* the gas-phase dissociative electron attachment e⁻ + La(SH)2 → La(SH) + SH⁻: r2SCAN-D4//ωB97X-D3(BJ) (remark: not checked against measurements) thermochemical threshold energy at 0 K 1.55 eV
* the gas-phase ion-pair formation e⁻ + SiOFBr → SiFBr⁺ + O⁻ + e⁻: PBE0-D3(BJ)//ωB97X-D3(BJ) (remark: not checked against measurements) thermochemical threshold energy at 0 K 13.62 eV
* dissociative electron attachment to gas-phase PCl2(SH) forming SH⁻ and PCl2: r2SCAN-D4//ωB97X-D3(BJ) (remark: not checked against measurements) thermochemical threshold energy at 0 K 0.33 eV
* gas-phase dissociative electron attachment e⁻ + MgH(OEt) → MgH + OEt⁻: PBE0-D3(BJ)//ωB97X-D3(BJ) (remark: not checked against measurements) thermochemical threshold energy at 0 K 2.37 eV
* dissociative ionization of gaseous MoOCl(NH2) into MoO(NH2) + Cl⁺ + 2 e⁻ by electron impact: ωB97M-V//ωB97X-D3(BJ) (remark: not checked against measurements; a ground state's spin is unsure) thermochemical threshold energy at 0 K 17.44 eV
* the gas-phase dissociative electron attachment e⁻ + BH2(NCO) → BH(NCO) + H⁻: PBE0-D3(BJ)//ωB97X-D3(BJ) (remark: not checked against measurements) thermochemical threshold energy at 0 K 3.58 eV
* the gas-phase dissociative ionization e⁻ + Sc(SH) → Sc + SH⁺ + 2 e⁻: CCSD(T)//ωB97X-D3(BJ) (remark: not checked against measurements; a ground state's spin is unsure) thermochemical threshold energy at 0 K 13.53 eV
* the gas-phase dissociative ionization e⁻ + Co(EtCp)2 → Co(EtCp) + EtCp⁺ + 2 e⁻: B2GP-PLYP-D3(BJ)//ωB97X-D3(BJ) (remark: not checked against measurements; a ground state's spin is unsure) thermochemical threshold energy at 0 K 11.63 eV